Relaxed structures from a DFT study of interstitial Ta in GeSi3 (P-4m2)

They can include metastable forms and reference structures, such as a clean host or a free molecule. Learned potentials proposed many of the starting structures, and made any amorphous part.

A periodic cell (Ge12Si36Ta, charge +1), relaxed in r2SCAN with forces of up to 0.11 eV/Å left:
49
Lattice="-3.8855 -7.7711 -5.4926 3.8855 -7.7711 5.4926 -7.7711 3.8855 5.4926" pbc="T T T"
Si -1.935 -9.742 -2.707
Si -5.857 -5.833 -2.733
Si -1.932 -5.854 -2.627
Si -1.948 -11.682 -1.385
Si -5.82 -7.794 -1.4
Si -1.937 -7.817 -1.37
Si -5.804 -3.886 -1.4
Si -1.926 -3.885 -1.374
Ge -3.9 -11.651 0.021
Ge -3.89 -7.802 0.012
Ge 0.002 -7.8 0.025
Ge -7.729 -4.018 0.002
Ge -3.87 -3.888 0.013
Ge 0.016 -3.915 0.026
Ge -0.059 -0.151 0.024
Si -3.91 -9.716 1.449
Si 0.006 -9.73 1.44
Si -7.802 -5.897 1.417
Si 0.01 -5.856 1.404
Si -3.858 -5.844 1.379
Si -7.764 -1.962 1.446
Si -3.876 -1.954 1.402
Si -0.011 -13.69 1.462
Si 0.006 -2.015 1.463
Si -5.824 -5.756 2.663
Si -1.932 -5.833 2.745
Si -5.843 -9.707 2.816
Si -1.949 -9.726 2.761
Si 1.943 -9.744 2.763
Si 1.938 -5.847 2.763
Si -1.953 -1.967 2.768
Si -5.808 -1.944 2.761
Si -5.842 -11.86 4.128
Si -1.915 -7.776 4.059
Si 1.937 -7.8 4.067
Si -5.789 -7.59 4.07
Si -5.84 -3.89 4.105
Si -1.951 -3.903 4.102
Si -5.829 -0.002 4.104
Ta -5.828 -9.736 5.439
Ge 0.011 -7.796 5.485
Ge -7.765 -7.719 5.491
Ge -3.827 -7.72 5.468
Ge -3.891 -3.901 5.504
Ge -3.873 -0.046 5.502
Si -3.913 -5.835 6.894
Si 0.01 -5.842 6.853
Si -3.888 -1.978 6.926
Si -1.936 -5.886 8.165

A periodic cell (Ge12Si36Ta, atomic moments summing to 0.5 μB), relaxed in r2SCAN with forces of up to 0.13 eV/Å left:
49
Lattice="-3.8855 -7.7711 -5.4926 3.8855 -7.7711 5.4926 -7.7711 3.8855 5.4926" pbc="T T T"
Si -1.936 -9.741 -2.712
Si -5.871 -5.837 -2.716
Si -1.938 -5.842 -2.661
Si -1.93 -11.684 -1.395
Si -5.829 -7.795 -1.389
Si -1.947 -7.801 -1.392
Si -5.807 -3.885 -1.403
Si -1.933 -3.89 -1.381
Ge -3.881 -11.658 0.011
Ge 0.006 -11.631 0.015
Ge -3.884 -7.804 0.014
Ge -0.01 -7.794 0.02
Ge -7.715 -3.994 0.017
Ge -3.871 -3.893 0.015
Ge 0.008 -3.913 0.025
Ge -0.051 -0.122 0.04
Si -3.892 -9.727 1.428
Si 0.008 -9.73 1.424
Si -7.795 -5.881 1.421
Si 0.005 -5.854 1.405
Si -3.875 -5.849 1.391
Si -7.74 -1.956 1.445
Si -3.875 -1.954 1.402
Si -0.052 -13.682 1.461
Si 0.008 -2.004 1.452
Si -5.832 -5.784 2.711
Si -1.937 -5.836 2.749
Si -5.824 -9.729 2.759
Si -1.94 -9.727 2.753
Si 1.938 -9.741 2.762
Si 1.945 -5.85 2.759
Si -1.95 -1.967 2.768
Si -5.8 -1.944 2.775
Si -5.775 -7.681 4.031
Si -5.822 -11.785 4.084
Si -1.92 -7.78 4.059
Si 1.947 -7.799 4.076
Si -5.844 -3.893 4.107
Si -1.949 -3.907 4.104
Si -5.832 0.003 4.105
Ta -5.825 -9.738 5.49
Ge 0.01 -7.792 5.489
Ge -3.82 -7.735 5.486
Ge -3.895 -3.904 5.507
Ge -3.889 -0.036 5.514
Si -3.912 -5.84 6.897
Si -0.008 -5.84 6.868
Si -3.89 -1.975 6.907
Si -1.954 -5.872 8.202

A periodic cell (Ge12Si36Ta, charge -1, net moment 2 μB), relaxed in HSE06 with forces of up to 0.17 eV/Å left:
49
Lattice="-3.8855 -7.7711 -5.4926 3.8855 -7.7711 5.4926 -7.7711 3.8855 5.4926" pbc="T T T"
Si -1.935 -9.717 -2.714
Si -5.889 -5.81 -2.714
Si -1.942 -5.814 -2.69
Si -1.9 -11.672 -1.399
Si -5.827 -7.766 -1.404
Si -1.948 -7.767 -1.407
Si -5.816 -3.858 -1.41
Si -1.937 -3.872 -1.403
Ge -3.865 -11.633 -0.003
Ge -7.761 -7.785 0.022
Ge -3.883 -7.78 0.004
Ge -0.017 -7.796 0.02
Ge -7.715 -3.968 0.017
Ge -3.87 -3.873 0.002
Ge 0 -3.886 0.016
Ge -0.061 -0.083 0.025
Si -3.899 -9.703 1.421
Si 0.011 -9.743 1.403
Si -7.807 -5.857 1.412
Si -3.885 -5.826 1.389
Si 0 -5.843 1.391
Si -7.713 -1.974 1.436
Si 0.015 -1.97 1.439
Si -3.883 -1.933 1.396
Si -0.078 -13.695 1.5
Si -5.845 -9.681 2.729
Si -1.942 -9.71 2.735
Si 1.94 -9.721 2.745
Si -1.942 -5.817 2.739
Si 1.942 -5.833 2.746
Si -5.843 -5.732 2.694
Si -5.793 -1.894 2.784
Si -1.945 -1.94 2.752
Si -5.759 -7.661 3.949
Si -5.849 -11.732 4.059
Si -1.93 -7.769 4.057
Si 1.937 -7.775 4.067
Si -5.857 -3.854 4.106
Si -1.943 -3.884 4.092
Si -5.823 0.053 4.119
Ta -5.825 -9.716 5.503
Ge -7.716 -7.782 5.491
Ge 0.002 -7.773 5.491
Ge -3.852 -7.73 5.459
Ge -3.893 -3.888 5.494
Si -3.915 -5.83 6.879
Si -0.01 -5.816 6.857
Si -3.902 -1.955 6.898
Si -1.955 -5.837 8.192

A periodic cell (Ge12Si36Ta, charge -1), relaxed in HSE06 with forces of up to 0.15 eV/Å left:
49
Lattice="-3.8855 -7.7711 -5.4926 3.8855 -7.7711 5.4926 -7.7711 3.8855 5.4926" pbc="T T T"
Si -1.94 -9.713 -2.727
Si -5.873 -5.823 -2.736
Si -1.946 -5.824 -2.698
Si -1.918 -11.658 -1.41
Si -5.831 -7.782 -1.405
Si -1.95 -7.766 -1.415
Si -5.813 -3.871 -1.425
Si -1.947 -3.883 -1.391
Ge -3.869 -11.631 -0.007
Ge -0.01 -11.571 0.025
Ge -3.878 -7.786 0.002
Ge -0.018 -7.767 0.014
Ge -7.715 -3.952 0.008
Ge -3.881 -3.878 0.005
Ge -0.005 -3.881 0.019
Ge -0.014 -0.078 0.037
Si -0.063 -13.611 1.438
Si -3.884 -9.708 1.409
Si 0.011 -9.691 1.427
Si -7.801 -5.848 1.402
Si -3.885 -5.838 1.391
Si 0.01 -5.823 1.397
Si 0.01 -1.965 1.434
Si -7.732 -1.947 1.43
Si -3.878 -1.937 1.385
Si -5.803 -9.722 2.729
Si -1.939 -9.705 2.739
Si -5.846 -5.801 2.721
Si -1.936 -5.818 2.739
Si 1.932 -9.719 2.772
Si -1.949 -1.958 2.752
Si -5.796 -1.936 2.768
Si -5.805 -11.748 4.041
Si -5.792 -7.699 4.038
Si -1.934 -7.764 4.051
Si 1.965 -7.776 4.083
Si -5.848 -3.895 4.1
Si -1.95 -3.892 4.1
Si -5.847 0.019 4.092
Ta -5.826 -9.728 5.492
Ge 0.006 -7.765 5.476
Ge -3.822 -7.72 5.49
Ge -3.897 -3.883 5.503
Ge -3.9 -0.008 5.499
Si -3.931 -5.824 6.888
Si -0.026 -5.813 6.86
Si -3.88 -1.946 6.89
Si -1.976 -5.856 8.199
Si -5.813 -1.944 8.247

A periodic cell (Ge12Si36Ta, charge +3), relaxed in DD-RSH-CAM:
49
Lattice="-3.8855 -7.7711 -5.4926 3.8855 -7.7711 5.4926 -7.7711 3.8855 5.4926" pbc="T T T"
Si -1.948 -9.704 -2.731
Si -5.896 -5.82 -2.717
Si -1.937 -5.835 -2.607
Si -1.959 -11.666 -1.435
Si -5.815 -7.782 -1.409
Si -1.944 -7.811 -1.369
Si -5.795 -3.85 -1.423
Si -1.957 -3.855 -1.369
Ge -3.891 -11.624 -0.008
Ge -0.034 -11.606 -0.016
Ge -7.752 -7.771 -0.009
Ge -3.895 -7.773 0.004
Ge -0.008 -7.776 0.02
Ge -7.724 -3.935 -0.033
Ge -3.894 -3.889 0.028
Ge -0.017 -3.874 0.018
Ge -0.073 -0.06 -0.01
Si -3.903 -9.702 1.418
Si 0.005 -9.718 1.433
Si -7.805 -5.843 1.413
Si -3.849 -5.845 1.399
Si 0 -5.823 1.395
Si -3.87 -1.941 1.395
Si -0.007 -1.948 1.446
Si -0.023 -13.62 1.514
Si -7.746 -1.895 1.52
Si -5.852 -9.734 2.727
Si -1.959 -9.706 2.731
Si -1.923 -5.81 2.743
Si -5.826 -5.724 2.665
Si 1.942 -9.735 2.752
Si -5.758 -1.958 2.784
Si -1.957 -1.946 2.76
Si -5.862 -11.788 4.029
Si -1.891 -7.767 4.03
Si 1.926 -7.77 4.03
Si -5.789 -7.649 4.029
Si -5.836 -3.895 4.136
Si -1.94 -3.882 4.081
Si -5.847 -0.012 4.126
Ge -3.798 -7.711 5.447
Ta -5.809 -9.72 5.466
Ge 0.014 -7.782 5.48
Ge -3.865 -3.886 5.49
Si 0.021 -5.812 6.834
Si -3.906 -5.819 6.903
Si -3.908 -1.951 6.896
Si -1.918 -5.941 8.158
Si -5.84 -1.938 8.22

A periodic cell (Ge12Si36Ta, charge +2, net moment 3 μB), relaxed in DD-RSH-CAM:
49
Lattice="-3.8855 -7.7711 -5.4926 3.8855 -7.7711 5.4926 -7.7711 3.8855 5.4926" pbc="T T T"
Ta -3.892 -7.771 -2.761
Si -5.852 -5.791 -2.741
Si -1.981 -11.67 -1.415
Si -5.814 -3.875 -1.397
Si -1.988 -3.881 -1.418
Si -5.933 -7.766 -1.312
Si -1.838 -7.766 -1.326
Ge -3.885 -11.662 0.014
Ge -7.761 -3.881 -0.006
Ge -3.891 -3.876 0.015
Ge -3.871 -7.765 0.087
Si 0.004 -13.499 1.303
Si -0.012 -2.058 1.312
Si -3.88 -9.739 1.413
Si -0.01 -9.735 1.443
Si -7.763 -5.795 1.406
Si -3.885 -5.795 1.419
Si -0.01 -5.821 1.44
Si -7.757 -1.949 1.383
Si -3.888 -1.927 1.394
Si -5.82 -9.717 2.743
Si -9.694 -5.855 2.746
Si -5.827 -5.828 2.749
Si -9.676 -1.926 2.742
Si -5.825 -1.949 2.736
Si -1.953 -9.709 2.763
Si -1.952 -5.824 2.763
Si -1.975 -1.974 2.768
Si -5.822 0.01 4.031
Si -5.789 -11.659 4.063
Si -5.789 -7.778 4.061
Si -1.952 -7.767 4.083
Si 1.907 -7.777 4.072
Si -5.797 -3.886 4.065
Si -1.931 -3.894 4.105
Ge -7.766 -7.681 5.405
Ge -7.78 -0.099 5.41
Ge -3.88 -7.77 5.5
Ge -0.013 -7.772 5.486
Ge -3.879 -3.896 5.498
Ge -7.667 -3.893 5.559
Ge -3.983 -0.004 5.566
Si -3.885 -5.833 6.893
Si 0.004 -5.844 6.88
Si -3.879 -1.975 6.912
Si -5.817 -5.831 8.236
Si -1.938 -5.815 8.216
Si -5.824 -1.948 8.241
Ge -3.876 -3.911 10.886

A periodic cell (Ge12Si36Ta, charge +1), relaxed in DD-RSH-CAM:
49
Lattice="-3.8855 -7.7711 -5.4926 3.8855 -7.7711 5.4926 -7.7711 3.8855 5.4926" pbc="T T T"
Si -1.956 -9.762 -2.761
Ta -3.887 -7.782 -2.79
Si -5.833 -5.752 -2.73
Si -2.004 -11.676 -1.436
Si -5.822 -3.873 -1.367
Si -1.996 -3.876 -1.445
Si -5.849 -7.772 -1.3
Si -1.911 -7.72 -1.331
Ge -3.877 -11.672 0.032
Ge -7.779 -3.872 0.013
Ge -3.881 -3.879 0.011
Ge -0.02 -0.046 0.016
Ge -3.856 -7.772 0.15
Si 0.001 -13.399 1.412
Si -3.871 -9.756 1.437
Si -0.018 -9.77 1.405
Si -7.776 -5.799 1.413
Si -3.875 -5.783 1.433
Si -0.012 -5.81 1.398
Si -0.022 -2.184 1.397
Si -7.753 -1.928 1.382
Si -3.864 -1.94 1.389
Si -5.83 -9.725 2.736
Si 1.93 -9.71 2.732
Si -5.825 -5.811 2.741
Si -5.808 -1.959 2.713
Si -9.673 -1.893 2.722
Si -1.937 -9.72 2.77
Si -1.931 -5.807 2.761
Si -1.946 -2.017 2.753
Si -5.78 -7.771 4.035
Si -5.801 0.006 3.99
Si -5.839 -11.64 4.105
Si -1.931 -7.76 4.065
Si 1.924 -7.781 4.079
Si -5.809 -3.881 4.071
Si -1.925 -3.895 4.122
Ge -7.771 -7.727 5.346
Ge -7.761 -0.083 5.336
Ge -3.867 -7.766 5.479
Ge -0.004 -7.769 5.496
Ge -7.72 -3.907 5.523
Ge -3.886 -3.9 5.498
Ge -3.949 0.013 5.515
Si -3.898 -5.836 6.894
Si 0.004 -5.842 6.91
Si -3.879 -1.959 6.887
Si -1.954 -5.792 8.226
Si -5.826 -1.953 8.221

A periodic cell (Ge12Si36Ta, net moment 1 μB), relaxed in DD-RSH-CAM:
49
Lattice="-3.8855 -7.7711 -5.4926 3.8855 -7.7711 5.4926 -7.7711 3.8855 5.4926" pbc="T T T"
Ta -3.882 -7.778 -2.754
Si -1.951 -9.738 -2.748
Si -5.827 -5.78 -2.729
Si -1.999 -11.663 -1.437
Si -5.815 -3.882 -1.387
Si -1.995 -3.887 -1.437
Si -5.88 -7.784 -1.314
Si -1.883 -7.725 -1.339
Ge -3.879 -11.671 0.027
Ge -7.763 -3.876 0.006
Ge -3.887 -3.876 0.015
Ge -3.859 -7.768 0.117
Si 0.002 -13.48 1.348
Si -0.015 -2.094 1.341
Si -0.018 -9.763 1.416
Si -3.874 -9.741 1.421
Si -7.783 -5.8 1.414
Si -3.881 -5.792 1.426
Si -0.012 -5.814 1.41
Si -7.761 -1.933 1.386
Si -3.859 -1.94 1.403
Si -5.819 -9.726 2.739
Si 1.93 -9.714 2.745
Si -5.826 -5.809 2.741
Si 1.937 -5.835 2.741
Si -5.813 -1.95 2.722
Si -9.678 -1.909 2.731
Si -1.945 -9.718 2.77
Si -1.938 -5.813 2.762
Si -1.94 -1.998 2.768
Si -5.798 -7.77 4.045
Si -5.826 0.01 4.015
Si -5.815 -11.648 4.087
Si -1.936 -7.761 4.069
Si 1.923 -7.776 4.071
Si -5.806 -3.88 4.073
Si -1.921 -3.893 4.108
Ge -7.781 -7.728 5.387
Ge -7.783 -0.072 5.389
Ge -3.874 -7.77 5.483
Ge 0 -7.774 5.497
Ge -7.711 -3.903 5.538
Ge -3.878 -3.899 5.497
Ge -3.954 0.01 5.527
Si -3.899 -5.838 6.898
Si 0.017 -5.843 6.905
Si -3.882 -1.96 6.897
Si -1.944 -5.8 8.221
Ge -3.885 -3.93 10.941

A periodic cell (Ge12Si36Ta, charge -3), relaxed in DD-RSH-CAM:
49
Lattice="-3.8855 -7.7711 -5.4926 3.8855 -7.7711 5.4926 -7.7711 3.8855 5.4926" pbc="T T T"
Si -1.926 -9.72 -2.713
Si -5.875 -5.828 -2.73
Si -1.92 -5.828 -2.693
Si -1.927 -11.669 -1.419
Si -5.832 -7.773 -1.422
Si -1.927 -7.769 -1.413
Si -5.833 -3.871 -1.434
Si -1.932 -3.87 -1.436
Ge -3.879 -11.635 0.004
Ge -7.76 -7.779 0.038
Ge -3.869 -7.78 0.002
Ge 0.004 -7.789 0.034
Ge -7.731 -3.943 0.035
Ge -3.864 -3.868 -0.037
Ge -0.003 -3.863 0.017
Ge -0.016 -0.031 0.053
Si -3.903 -9.707 1.431
Si 0.006 -9.724 1.434
Si -7.784 -5.853 1.439
Si -3.873 -5.801 1.376
Si 0 -5.821 1.392
Si -3.883 -1.953 1.396
Si -7.707 -1.943 1.45
Si 0.03 -1.941 1.429
Si -0.058 -13.561 1.515
Si -5.852 -9.753 2.72
Si -1.941 -9.712 2.75
Si -5.796 -5.785 2.704
Si -1.942 -5.821 2.74
Si 1.942 -5.84 2.748
Si -1.933 -1.943 2.741
Si -5.786 -1.953 2.785
Si -5.893 -7.715 3.915
Si -5.812 -11.742 4.018
Si -1.946 -7.766 4.065
Si 1.967 -7.772 4.076
Si -5.839 -3.906 4.1
Si -1.951 -3.884 4.084
Si -5.825 0.011 4.11
Ta -5.845 -9.705 5.503
Ge 0.013 -7.776 5.504
Ge -7.762 -7.698 5.47
Ge -3.877 -7.742 5.471
Ge -3.892 -3.898 5.504
Si -3.919 -5.845 6.877
Si -0.035 -5.817 6.878
Si -3.91 -1.952 6.903
Si -1.978 -5.866 8.218
Si -5.821 -5.819 8.247

A periodic cell (Ge12Si36Ta, charge +5), relaxed in DD-RSH-CAM:
49
Lattice="-3.8855 -7.7711 -5.4926 3.8855 -7.7711 5.4926 -7.7711 3.8855 5.4926" pbc="T T T"
Si -1.945 -9.725 -2.73
Si -5.923 -5.859 -2.669
Si -1.929 -5.852 -2.655
Si -1.969 -11.69 -1.441
Si -5.806 -7.826 -1.388
Si -1.952 -7.816 -1.383
Si -5.783 -3.869 -1.414
Si -1.941 -3.884 -1.383
Ge -0.061 -11.607 -0.005
Ge -3.892 -7.78 0.012
Ge -0.024 -7.775 0.015
Ge -7.707 -3.97 0.005
Ge -3.883 -3.933 0.025
Ge -0.017 -3.911 0.026
Ge -0.092 -0.079 0.039
Si -3.859 -9.733 1.398
Si 0.011 -9.704 1.437
Si -7.797 -5.89 1.432
Si -3.837 -5.867 1.421
Si -0.017 -5.847 1.42
Si -3.86 -1.975 1.395
Si -0.065 -13.597 1.516
Si -7.687 -1.952 1.495
Si -0.009 -1.988 1.466
Si -5.815 -9.746 2.659
Si -1.947 -9.731 2.736
Si 1.922 -5.845 2.732
Si -5.816 -5.736 2.677
Si 1.936 -9.738 2.771
Si -1.929 -5.838 2.768
Si -5.71 -1.979 2.823
Si -1.956 -1.977 2.77
Si -5.85 -11.777 4.025
Si -5.789 -7.698 4.021
Si -1.902 -7.803 4.057
Si 1.907 -7.764 4.064
Si -1.939 -3.904 4.093
Si -5.84 -3.915 4.168
Si -5.844 -0.027 4.155
Ta -5.843 -9.741 5.456
Ge -0.004 -7.803 5.506
Ge -3.791 -7.734 5.512
Ge -3.851 -3.908 5.503
Ge -0.003 -3.89 5.478
Ge -3.857 -0.034 5.491
Si -3.91 -5.819 6.944
Si 0.023 -5.829 6.854
Si -3.917 -1.969 6.915
Si -1.919 -5.966 8.177

A periodic cell (Ge12Si36Ta, charge -2, net moment 1 μB), relaxed in DD-RSH-CAM:
49
Lattice="-3.8855 -7.7711 -5.4926 3.8855 -7.7711 5.4926 -7.7711 3.8855 5.4926" pbc="T T T"
Si -1.937 -9.734 -2.708
Si -5.875 -5.852 -2.722
Si -1.934 -5.837 -2.688
Si -1.91 -11.684 -1.407
Si -5.832 -7.798 -1.401
Si -1.939 -7.783 -1.408
Si -5.822 -3.897 -1.42
Si -1.941 -3.893 -1.405
Ge -3.866 -11.655 0.003
Ge 0.012 -11.614 0.021
Ge -3.873 -7.81 0.011
Ge -0.008 -7.798 0.036
Ge -7.725 -3.961 0.025
Ge -3.873 -3.891 0.001
Ge -0.003 -3.894 0.025
Ge -0.019 -0.076 0.045
Si -3.881 -9.732 1.432
Si 0.01 -9.73 1.438
Si -7.804 -5.866 1.425
Si -3.889 -5.849 1.394
Si 0.001 -5.842 1.408
Si -3.874 -1.961 1.408
Si 0.019 -1.973 1.441
Si -0.069 -13.616 1.484
Si -7.714 -1.96 1.458
Si -5.816 -9.775 2.734
Si -5.834 -5.819 2.717
Si -1.946 -5.844 2.746
Si -1.932 -9.731 2.759
Si 1.938 -9.729 2.775
Si 1.949 -5.853 2.759
Si -5.784 -1.967 2.792
Si -1.937 -1.972 2.763
Si -5.817 -11.771 4.028
Si -5.803 -7.727 3.988
Si -1.934 -7.785 4.066
Si 1.962 -7.79 4.086
Si -5.847 -3.928 4.11
Si -1.947 -3.914 4.097
Si -5.831 -0.01 4.112
Ta -5.828 -9.733 5.505
Ge 0.012 -7.793 5.503
Ge -3.837 -7.748 5.5
Ge -3.892 -3.904 5.515
Ge -3.886 -0.029 5.529
Si -3.926 -5.847 6.902
Si -0.029 -5.837 6.879
Si -3.89 -1.968 6.917
Si -1.975 -5.891 8.218

A periodic cell (Ge12Si36Ta, charge +4, net moment 1 μB), relaxed in DD-RSH-CAM:
49
Lattice="-3.8855 -7.7711 -5.4926 3.8855 -7.7711 5.4926 -7.7711 3.8855 5.4926" pbc="T T T"
Si -1.945 -9.706 -2.736
Si -5.911 -5.83 -2.698
Si -1.939 -5.834 -2.64
Si -1.966 -11.666 -1.44
Si -5.814 -7.793 -1.401
Si -1.948 -7.807 -1.38
Si -5.789 -3.851 -1.421
Si -1.95 -3.858 -1.382
Ge -3.892 -11.637 -0.014
Ge -0.049 -11.586 -0.011
Ge -7.749 -7.776 -0.008
Ge -3.895 -7.765 0.004
Ge -0.013 -7.759 0.009
Ge -7.715 -3.952 -0.018
Ge -3.889 -3.894 0.02
Ge -0.016 -3.886 0.011
Ge -0.079 -0.06 0.01
Si -3.876 -9.711 1.402
Si 0.006 -9.689 1.431
Si -7.796 -5.859 1.423
Si -3.844 -5.841 1.399
Si -0.014 -5.824 1.405
Si -0.005 -1.964 1.447
Si -3.861 -1.946 1.394
Si -0.05 -13.588 1.506
Si -7.722 -1.924 1.498
Si -5.834 -9.729 2.683
Si -1.951 -9.708 2.733
Si 1.922 -5.821 2.726
Si -5.814 -5.718 2.667
Si 1.938 -9.721 2.76
Si -1.932 -5.815 2.753
Si -5.742 -1.957 2.788
Si -1.952 -1.949 2.76
Si -5.847 -11.778 4.021
Si -1.897 -7.776 4.044
Si 1.915 -7.753 4.045
Si -5.796 -7.661 4.024
Si -5.834 -3.889 4.143
Si -1.938 -3.882 4.079
Si -5.841 -0.013 4.133
Ta -5.834 -9.724 5.445
Ge 0.004 -7.783 5.493
Ge -3.801 -7.712 5.477
Ge -3.857 -3.884 5.491
Si 0.018 -5.813 6.844
Si -3.914 -5.804 6.916
Si -3.917 -1.948 6.9
Si -1.927 -5.949 8.159

A periodic cell (Ge12Si36Ta, charge +3, net moment 2 μB), relaxed in DD-RSH-CAM:
49
Lattice="-3.8855 -7.7711 -5.4926 3.8855 -7.7711 5.4926 -7.7711 3.8855 5.4926" pbc="T T T"
Si -1.946 -9.714 -2.733
Si -5.893 -5.823 -2.698
Si -1.932 -5.83 -2.664
Si -1.972 -11.664 -1.424
Si -5.817 -7.792 -1.403
Si -1.944 -7.799 -1.392
Si -5.798 -3.852 -1.411
Si -1.943 -3.859 -1.396
Ge -0.049 -11.58 -0.006
Ge -7.751 -7.785 -0.001
Ge -3.892 -7.768 0.001
Ge -0.01 -7.763 0.009
Ge -7.728 -3.956 -0.005
Ge -3.88 -3.885 0.011
Ge -0.007 -3.889 0.008
Ge -0.068 -0.075 0.009
Si -3.881 -9.706 1.412
Si 0.003 -9.688 1.432
Si -7.803 -5.866 1.414
Si -3.846 -5.834 1.387
Si -0.006 -5.826 1.401
Si -0.002 -1.976 1.441
Si -3.865 -1.945 1.395
Si -0.058 -13.599 1.48
Si -7.709 -1.931 1.477
Si -5.83 -9.723 2.72
Si -1.95 -9.706 2.743
Si -1.933 -5.815 2.747
Si 1.926 -5.822 2.738
Si -5.817 -5.733 2.654
Si 1.939 -9.714 2.755
Si -5.755 -1.95 2.789
Si -1.949 -1.948 2.756
Si -5.846 -11.805 4.049
Si -1.903 -7.769 4.049
Si -5.811 -7.626 4.048
Si 1.919 -7.758 4.054
Si -5.834 -3.895 4.126
Si -1.943 -3.882 4.081
Si -5.834 -0.001 4.12
Ta -5.834 -9.717 5.438
Ge 0.007 -7.782 5.49
Ge -3.808 -7.716 5.481
Ge -3.867 -3.884 5.494
Ge -0.016 -3.868 5.49
Si 0.022 -5.82 6.847
Si -3.914 -5.807 6.906
Si -3.907 -1.952 6.91
Si -1.927 -5.923 8.152

A periodic cell (Ge12Si36Ta, charge +1, net moment 2 μB), relaxed in DD-RSH-CAM:
49
Lattice="-3.8855 -7.7711 -5.4926 3.8855 -7.7711 5.4926 -7.7711 3.8855 5.4926" pbc="T T T"
Si -1.945 -9.71 -2.726
Si -5.891 -5.821 -2.717
Si -1.928 -5.829 -2.662
Si -1.945 -11.666 -1.427
Si -5.823 -7.78 -1.405
Si -1.943 -7.785 -1.396
Si -5.814 -3.859 -1.42
Si -1.948 -3.869 -1.39
Ge -3.884 -11.628 -0.009
Ge -0.026 -11.605 -0.001
Ge -7.766 -7.776 0.007
Ge -3.883 -7.781 0.001
Ge -0.012 -7.775 0.018
Ge -7.733 -3.929 -0.003
Ge -3.887 -3.881 0.011
Ge -0.01 -3.876 0.017
Ge -0.055 -0.074 0.01
Si -3.881 -9.704 1.412
Si 0.008 -9.711 1.426
Si -7.807 -5.842 1.41
Si -3.872 -5.837 1.388
Si 0.002 -5.824 1.394
Si 0.003 -1.96 1.443
Si -3.865 -1.939 1.393
Si -0.059 -13.633 1.479
Si -7.714 -1.913 1.486
Si -5.818 -9.734 2.728
Si -1.943 -9.705 2.74
Si -5.836 -5.758 2.689
Si -1.935 -5.812 2.734
Si 1.938 -9.726 2.756
Si -5.762 -1.944 2.789
Si -1.948 -1.949 2.76
Si -5.851 -11.763 4.03
Si -1.914 -7.759 4.038
Si -5.802 -7.671 4.017
Si 1.939 -7.773 4.051
Si -5.84 -3.894 4.116
Si -1.948 -3.889 4.087
Si -5.839 0.007 4.112
Ta -5.822 -9.715 5.493
Ge 0.009 -7.774 5.48
Ge -3.816 -7.725 5.466
Ge -3.882 -3.887 5.5
Si -0.003 -5.813 6.848
Si -3.913 -5.828 6.898
Si -3.888 -1.949 6.9
Si -1.943 -5.895 8.184
Si -5.828 -1.943 8.227

A periodic cell (Ge12Si36Ta, charge -1, net moment 2 μB), relaxed in DD-RSH-CAM:
49
Lattice="-3.8855 -7.7711 -5.4926 3.8855 -7.7711 5.4926 -7.7711 3.8855 5.4926" pbc="T T T"
Si -1.936 -9.718 -2.714
Si -5.884 -5.809 -2.716
Si -1.937 -5.818 -2.683
Si -1.909 -11.67 -1.407
Si -5.827 -7.766 -1.414
Si -1.946 -7.772 -1.412
Si -5.82 -3.856 -1.414
Si -1.934 -3.869 -1.411
Ge -3.87 -11.633 -0.002
Ge -7.757 -7.785 0.024
Ge -3.884 -7.781 0.003
Ge -0.015 -7.791 0.021
Ge -7.729 -3.958 0.015
Ge -3.869 -3.874 0.002
Ge 0.005 -3.884 0.014
Ge -0.058 -0.082 0.024
Si -3.901 -9.703 1.428
Si 0.009 -9.735 1.413
Si -7.808 -5.854 1.416
Si -3.885 -5.827 1.393
Si -0.001 -5.838 1.395
Si -7.715 -1.957 1.448
Si 0.013 -1.969 1.444
Si -3.881 -1.934 1.401
Si -0.071 -13.675 1.499
Si -5.844 -9.701 2.74
Si -1.942 -9.71 2.738
Si 1.941 -9.72 2.746
Si -1.942 -5.815 2.739
Si 1.939 -5.831 2.747
Si -5.842 -5.742 2.693
Si -5.791 -1.906 2.785
Si -1.946 -1.94 2.752
Si -5.859 -11.747 4.041
Si -1.924 -7.765 4.046
Si -5.765 -7.66 3.956
Si 1.939 -7.776 4.055
Si -5.856 -3.865 4.099
Si -1.946 -3.882 4.084
Si -5.818 0.041 4.109
Ta -5.827 -9.714 5.496
Ge -7.73 -7.763 5.492
Ge 0.007 -7.776 5.49
Ge -3.84 -7.728 5.463
Ge -3.893 -3.887 5.498
Si -3.912 -5.829 6.889
Si -0.008 -5.818 6.86
Si -3.903 -1.956 6.908
Si -1.95 -5.853 8.191

A periodic cell (Ge12Si36Ta, charge -1), relaxed in DD-RSH-CAM with forces of up to 0.10 eV/Å left:
49
Lattice="-3.8855 -7.7711 -5.4926 3.8855 -7.7711 5.4926 -7.7711 3.8855 5.4926" pbc="T T T"
Si -1.94 -9.712 -2.726
Si -5.877 -5.824 -2.734
Si -1.944 -5.82 -2.699
Si -1.917 -11.658 -1.415
Si -5.832 -7.782 -1.407
Si -1.95 -7.765 -1.419
Si -5.814 -3.871 -1.43
Si -1.948 -3.88 -1.396
Ge -3.869 -11.633 -0.008
Ge -0.008 -11.577 0.026
Ge -3.878 -7.785 0.002
Ge -0.017 -7.766 0.013
Ge -7.715 -3.95 0.007
Ge -3.882 -3.877 0.004
Ge -0.005 -3.881 0.018
Ge -0.013 -0.077 0.037
Si -0.067 -13.611 1.444
Si -3.882 -9.709 1.41
Si 0.01 -9.691 1.429
Si -7.803 -5.848 1.406
Si -3.886 -5.837 1.393
Si 0.008 -5.822 1.401
Si 0.01 -1.966 1.437
Si -7.729 -1.942 1.438
Si -3.876 -1.937 1.388
Si -5.8 -9.729 2.728
Si -1.939 -9.705 2.739
Si -5.847 -5.799 2.718
Si -1.937 -5.819 2.739
Si 1.929 -9.716 2.774
Si -1.949 -1.957 2.754
Si -5.792 -1.937 2.772
Si -5.805 -11.75 4.034
Si -1.932 -7.765 4.046
Si -5.791 -7.699 4.029
Si 1.965 -7.773 4.08
Si -5.847 -3.897 4.097
Si -1.95 -3.893 4.095
Si -5.846 0.019 4.089
Ta -5.825 -9.724 5.492
Ge 0.007 -7.765 5.478
Ge -3.82 -7.723 5.493
Ge -3.895 -3.884 5.505
Ge -3.9 -0.009 5.501
Si -3.935 -5.825 6.894
Si -0.03 -5.813 6.864
Si -3.879 -1.947 6.895
Si -1.98 -5.858 8.199
Si -5.814 -1.943 8.246
